transition-state theory on HSE06-D3(BJ)//r²SCAN+rVV10 predicts that the reaction [C4H7O2]* + HfCp(NMe2)3 → NMe2* + [C4H7O2]Hf(C5H5)(NMe2)2* (HfCp(NMe2)3 = (cyclopentadienyl)tris(dimethylamido)hafnium) at a full inhibitor layer of butanoic acid (bound by nPrCOOH + OH* → C4H7O2* + H2O; 5.0 per nm²) on non-crystalline HfO2 with 6.7 surface OH groups per square nanometer (surface cell area 1.19 nm², p = 10 Pa) (remark: not checked against measurements; from a constrained structure, not a true saddle; one patch of a glass that a learned potential made; the final products' energy is unknown; with estimated vibrations) has a log₁₀ of the net reaction rate per surface site (s⁻¹) at 150 °C, side reactions ignored of -50.3, a log₁₀ of the net reaction rate per surface site (s⁻¹) at 250 °C, side reactions ignored of -42.1 and a log₁₀ of the net reaction rate per surface site (s⁻¹) at 350 °C, side reactions ignored of -36.4.

transition-state theory on rev-vdW-DF2//r²SCAN+rVV10 gives the reaction [C4H10O3P]* + MoO2Cl2 → Cl* + [C4H10O3P]MoO2Cl* at a full inhibitor layer of butylphosphonic acid (bound by BuPO3H2 → PC4H10O3* + ½ H2; 5.4 per nm²), less one molecule per cell, on pristine Cu(111) (surface cell area 1.48 nm², p = 10 Pa) (remark: not checked against measurements; from a constrained structure, not a true saddle; the product can fall back, so it assumes a further step that takes 1 s; the reference layer relaxed to a lower form; the top may be a constrained point on the way into the layer; with estimated vibrations) a log₁₀ of the net reaction rate per surface site (s⁻¹) at 250 °C, side reactions ignored of -7.9, a log₁₀ of the net reaction rate per surface site (s⁻¹) at 400 °C, side reactions ignored of -9.2 and a log₁₀ of the net reaction rate per surface site (s⁻¹) at 550 °C, side reactions ignored of -10.0.

transition-state theory on rev-vdW-DF2//r²SCAN+rVV10 predicts that the reaction Hf(NMe2)4 → Hf(NMe2)3* + NMe2* (Hf(NMe2)4 = tetrakis(dimethylamido)hafnium) at a full inhibitor layer of hexanethiol (bound by HexSH → C6H13S* + ½ H2; 5.7 per nm²) on pristine Ru(0001) (surface cell area 1.57 nm², p = 10 Pa) (remark: not checked against measurements; from a constrained structure, not a true saddle; the final products' energy is unknown; the inhibitors move aside, over an unknown barrier; with estimated vibrations) has a log₁₀ of the net reaction rate per surface site (s⁻¹) at 150 °C, side reactions ignored of -108.8, a log₁₀ of the net reaction rate per surface site (s⁻¹) at 250 °C, side reactions ignored of -89.3 and a log₁₀ of the net reaction rate per surface site (s⁻¹) at 350 °C, side reactions ignored of -76.0.

transition-state theory on rev-vdW-DF2//r²SCAN+rVV10 gives the reaction [C4H10N]* + MoCl5 → Cl* + [C4H10N]MoCl4* at a full inhibitor layer of butylamine (bound by BuNH2 → C4H10N* + ½ H2; 5.9 per nm²), less one molecule per cell, on pristine Mo(110) (surface cell area 1.54 nm², p = 10 Pa) (remark: not checked against measurements; from a constrained structure, not a true saddle; its electronic state is in doubt; the adsorbed precursor is ionized, so this holds only at about one per cell; the top may be a constrained point on the way into the layer; with estimated vibrations) a log₁₀ of the net reaction rate per surface site (s⁻¹) at 250 °C, side reactions ignored of 4.1, a log₁₀ of the net reaction rate per surface site (s⁻¹) at 400 °C, side reactions ignored of 4.0 and a log₁₀ of the net reaction rate per surface site (s⁻¹) at 550 °C, side reactions ignored of 3.7.

transition-state theory on r²SCAN+rVV10 gives the reaction SiMe3(NMe2) → SiMe3* + NMe2* (SiMe3(NMe2) = (dimethylamino)trimethylsilane) on clean TiN (100) facet (surface cell area 1.16 nm², p = 10 Pa) (remark: this method missed its lab check on sticking probabilities; the product can fall back, so it assumes a further step that takes 1 s; with estimated vibrations) a log₁₀ of the net reaction rate per surface site (s⁻¹) at 150 °C, side reactions ignored of -9.0, a log₁₀ of the net reaction rate per surface site (s⁻¹) at 250 °C, side reactions ignored of -10.4, a log₁₀ of the net reaction rate per surface site (s⁻¹) at 350 °C, side reactions ignored of -11.4 and a log₁₀ of the net reaction rate per surface site (s⁻¹) at 450 °C, side reactions ignored of -12.0.

transition-state theory on r²SCAN+rVV10 predicts that the reaction HfCl4 → HfCl3* + Cl* at a full inhibitor layer of (dimethylamino)trimethylsilane (bound by SiMe3(NMe2) + H* → SiC3H9* + C2H7N; 2.8 per nm²), less one molecule per cell, on Cu2O(100) with bridging OH at an areal density of 5.6/nm², standing in for copper's native oxide (surface cell area 1.43 nm², p = 10 Pa) (remark: not checked against measurements; from a constrained structure, not a true saddle; the product can fall back, so it assumes a further step that takes 1 s; with estimated vibrations) has a log₁₀ of the net reaction rate per surface site (s⁻¹) at 150 °C, side reactions ignored of 3.0, a log₁₀ of the net reaction rate per surface site (s⁻¹) at 250 °C, side reactions ignored of 2.8 and a log₁₀ of the net reaction rate per surface site (s⁻¹) at 350 °C, side reactions ignored of 2.3.

transition-state theory on optB88-vdW//r²SCAN+rVV10 predicts that the reaction N-H* + Mo(NtBu)2(NMe2)2 → N-Mo(NtBu)2(NMe2)* + HNMe2 (Mo(NtBu)2(NMe2)2 = bis(tert-butylimido)bis(dimethylamido)molybdenum) at a full inhibitor layer of acetic acid (bound by AcOH + NH2* → C2H3O2* + NH3; 4.3 per nm²) on a-Si3N4 with 4.3 NH2/nm² and 4.3 NH/nm² (surface cell area 1.16 nm², p = 10 Pa) (remark: not checked against measurements; an unconfirmed saddle; crowded by its periodic images; its edge-sharing tetrahedra may be unusually reactive; one patch of a glass that a learned potential made; the slab has a lower form; with estimated vibrations) has a log₁₀ of the net reaction rate per surface site (s⁻¹) at 150 °C, side reactions ignored of -16.7, a log₁₀ of the net reaction rate per surface site (s⁻¹) at 250 °C, side reactions ignored of -14.5 and a log₁₀ of the net reaction rate per surface site (s⁻¹) at 350 °C, side reactions ignored of -13.0.

transition-state theory on r²SCAN+rVV10 gives the reaction Hf(NMe2)4 → Hf(NMe2)3* + NMe2* (Hf(NMe2)4 = tetrakis(dimethylamido)hafnium) at a full inhibitor layer of isopropanol (bound by iPrOH → C3H7O* + ½ H2; 4.0 per nm²), less one molecule per cell, on bare W(110) (1.48 nm² cell, gas at 10 Pa) (remark: not checked against measurements; a product has no bond to the surface, and might desorb; includes a rearrangement of the surface; the inhibitors move aside, over an unknown barrier; with estimated vibrations) a log₁₀ of the net reaction rate per surface site (s⁻¹) at 150 °C, side reactions ignored of -16.0, a log₁₀ of the net reaction rate per surface site (s⁻¹) at 250 °C, side reactions ignored of -14.3 and a log₁₀ of the net reaction rate per surface site (s⁻¹) at 350 °C, side reactions ignored of -13.1.

transition-state theory on optB88-vdW//r²SCAN+rVV10 gives the reaction Si-H* + SiMe3(NMe2) → Si-SiMe3* + HNMe2 (SiMe3(NMe2) = (dimethylamino)trimethylsilane) on H-terminated Si(100)-(2×1), one H per surface dimer atom (surface cell area 1.18 nm², p = 10 Pa) (remark: r2SCAN+rVV10 missed its lab check on sticking probabilities) a log₁₀ of the net reaction rate per surface site (s⁻¹) at 150 °C, side reactions ignored of -11.9, a log₁₀ of the net reaction rate per surface site (s⁻¹) at 250 °C, side reactions ignored of -9.9, a log₁₀ of the net reaction rate per surface site (s⁻¹) at 350 °C, side reactions ignored of -8.6 and a log₁₀ of the net reaction rate per surface site (s⁻¹) at 450 °C, side reactions ignored of -7.7.

transition-state theory on HSE06-D3(BJ)//r²SCAN+rVV10 predicts that the reaction Hacac → acac* + H* (by O-H scission; Hacac = acetylacetone (enol)) on amorphous Al2O3 with 7.2 OH per nm² (1.11 nm² cell, gas at 10 Pa) (remark: r2SCAN+rVV10 missed its lab check on sticking probabilities; a lower path may exist; one patch of a glass that a learned potential made; the product can fall back, so it assumes a further step that takes 1 s; the slab has a lower form; with estimated vibrations) has a log₁₀ of the net reaction rate per surface site (s⁻¹) at 150 °C, side reactions ignored of -3.3, a log₁₀ of the net reaction rate per surface site (s⁻¹) at 250 °C, side reactions ignored of -4.9, a log₁₀ of the net reaction rate per surface site (s⁻¹) at 350 °C, side reactions ignored of -6.4 and a log₁₀ of the net reaction rate per surface site (s⁻¹) at 450 °C, side reactions ignored of -7.6.

transition-state theory on rev-vdW-DF2//r²SCAN+rVV10 gives the reaction MoCl5 → MoCl4* + Cl* at a full inhibitor layer of (dimethylamino)trimethylsilane (bound by SiMe3(NMe2) → SiC5H14N* + ½ H2; 2.0 per nm²) on pristine Co(0001) (surface cell area 1.47 nm², p = 10 Pa) (remark: not checked against measurements; an unconfirmed saddle; the inhibitors move aside, over an unknown barrier; the product can fall back, so it assumes a further step that takes 1 s; with estimated vibrations) a log₁₀ of the net reaction rate per surface site (s⁻¹) at 250 °C, side reactions ignored of -2.6, a log₁₀ of the net reaction rate per surface site (s⁻¹) at 400 °C, side reactions ignored of -2.0 and a log₁₀ of the net reaction rate per surface site (s⁻¹) at 550 °C, side reactions ignored of -1.6.

transition-state theory on rev-vdW-DF2//r²SCAN+rVV10 predicts that the reaction toluidine → C7H8N* + H* (by N-H scission, opening one of the surface's Si-O bonds; toluidine = p-toluidine) on non-crystalline SiO2 with 4.1 surface OH groups per square nanometer (surface cell area 1.45 nm², p = 10 Pa) (remark: this method missed its lab check on sticking probabilities; one patch of a glass that a learned potential made; the product can fall back, so it assumes a further step that takes 1 s; the slab has a lower form; with estimated vibrations) has a log₁₀ of the net reaction rate per surface site (s⁻¹) at 150 °C, side reactions ignored of -11.9, a log₁₀ of the net reaction rate per surface site (s⁻¹) at 250 °C, side reactions ignored of -12.5, a log₁₀ of the net reaction rate per surface site (s⁻¹) at 350 °C, side reactions ignored of -13.0 and a log₁₀ of the net reaction rate per surface site (s⁻¹) at 450 °C, side reactions ignored of -13.3.

transition-state theory on rev-vdW-DF2//r²SCAN+rVV10 gives the reaction Mo(CO)5* + H2 → Mo(CO)5(H2) (which leaves the surface) on amorphous MoO3 with 4.1 OH per nm² (a model of molybdenum's native oxide), carrying the product of Mo(CO)6 → Mo(CO)5* + CO (surface cell area 1.46 nm², p = 10 Pa) (remark: not checked against measurements; from a constrained structure, not a true saddle; one patch of a glass that a learned potential made; the precursor's own reaction is doubtful; with estimated vibrations) a log₁₀ of the net reaction rate per surface site (s⁻¹) at 150 °C, side reactions ignored of -4.2, a log₁₀ of the net reaction rate per surface site (s⁻¹) at 250 °C, side reactions ignored of -2.7, a log₁₀ of the net reaction rate per surface site (s⁻¹) at 350 °C, side reactions ignored of -1.6 and a log₁₀ of the net reaction rate per surface site (s⁻¹) at 450 °C, side reactions ignored of -0.8.

transition-state theory on HSE06-D3(BJ)//r²SCAN+rVV10 predicts that the reaction O-H* + Ru(acac)2(CO)2 → O-Ru(acac)(CO)2* + Hacac (Ru(acac)2(CO)2 = bis(acetylacetonato)dicarbonylruthenium) on amorphous Ta2O5 with 4.7 OH per nm² (1.27 nm² cell, gas at 10 Pa) (remark: r2SCAN+rVV10 missed its lab check on sticking probabilities; crowded by its periodic images; one patch of a glass that a learned potential made; the saddle may be that of another motion; the slab has a lower form) has a log₁₀ of the net reaction rate per surface site (s⁻¹) at 150 °C, side reactions ignored of -1.7, a log₁₀ of the net reaction rate per surface site (s⁻¹) at 250 °C, side reactions ignored of 1.0, a log₁₀ of the net reaction rate per surface site (s⁻¹) at 350 °C, side reactions ignored of 0.6 and a log₁₀ of the net reaction rate per surface site (s⁻¹) at 450 °C, side reactions ignored of 0.0.

transition-state theory on optB88-vdW//r²SCAN+rVV10 predicts that the reaction GeCl4 → GeCl3* + Cl* on H-terminated Ge(100)-(2×1), one H per surface dimer atom (surface cell area 1.28 nm², p = 10 Pa) (remark: r2SCAN+rVV10 missed its lab check on sticking probabilities; from a constrained structure, not a true saddle; the product can fall back, so it assumes a further step that takes 1 s; with estimated vibrations) has a log₁₀ of the net reaction rate per surface site (s⁻¹) at 150 °C, side reactions ignored of -3.8, a log₁₀ of the net reaction rate per surface site (s⁻¹) at 250 °C, side reactions ignored of -3.7, a log₁₀ of the net reaction rate per surface site (s⁻¹) at 350 °C, side reactions ignored of -5.0 and a log₁₀ of the net reaction rate per surface site (s⁻¹) at 450 °C, side reactions ignored of -5.9.

transition-state theory on rev-vdW-DF2//r²SCAN+rVV10 predicts that the reaction O-H* + MoCl5 → O-MoCl4* + HCl at a full inhibitor layer of ethanol (bound by EtOH + OH* → C2H5O* + H2O; 4.1 per nm²), less one molecule per cell, on amorphous TiO2 with 4.1 OH per nm² (1.46 nm² cell, gas at 10 Pa) (remark: not checked against measurements; from a constrained structure, not a true saddle; one patch of a glass that a learned potential made; other bonds change too; the products lie above the transition state; with estimated vibrations) has a log₁₀ of the net reaction rate per surface site (s⁻¹) at 250 °C, side reactions ignored of 0.0, a log₁₀ of the net reaction rate per surface site (s⁻¹) at 400 °C, side reactions ignored of -0.4 and a log₁₀ of the net reaction rate per surface site (s⁻¹) at 550 °C, side reactions ignored of -0.5.

transition-state theory on HSE06-D3(BJ)//r²SCAN+rVV10 predicts that the reaction O-H* + SiCl4 → O-SiCl3* + HCl on amorphous Si2N2O with 1.7 NH2, 3.4 OH and 3.4 NH per nm² (1.18 nm² cell, gas at 10 Pa) (remark: r2SCAN+rVV10 missed its lab check on sticking probabilities; its edge-sharing tetrahedra may be unusually reactive; one patch of a glass that a learned potential made; the slab has a lower form; with estimated vibrations) has a log₁₀ of the net reaction rate per surface site (s⁻¹) at 150 °C, side reactions ignored of -0.3, a log₁₀ of the net reaction rate per surface site (s⁻¹) at 250 °C, side reactions ignored of -0.3, a log₁₀ of the net reaction rate per surface site (s⁻¹) at 350 °C, side reactions ignored of -0.3 and a log₁₀ of the net reaction rate per surface site (s⁻¹) at 450 °C, side reactions ignored of -0.3.

transition-state theory on r²SCAN+rVV10 predicts that the reaction O-H* + Ru(EtCp)2 → O-Ru(EtCp)* + EtCpH (Ru(EtCp)2 = bis(ethylcyclopentadienyl)ruthenium) at a full inhibitor layer of (dimethylamino)trimethylsilane (bound by SiMe3(NMe2) + H* → SiC3H9* + C2H7N; 2.7 per nm²) on W native oxide, modeled as a-WO3 with 4.1 OH/nm² (surface cell area 1.46 nm², p = 10 Pa) (remark: not checked against measurements; a higher saddle may lie on the way; an unconfirmed saddle; one patch of a glass that a learned potential made; with estimated vibrations) has a log₁₀ of the net reaction rate per surface site (s⁻¹) at 150 °C, side reactions ignored of -35.0, a log₁₀ of the net reaction rate per surface site (s⁻¹) at 250 °C, side reactions ignored of -28.5 and a log₁₀ of the net reaction rate per surface site (s⁻¹) at 350 °C, side reactions ignored of -24.1.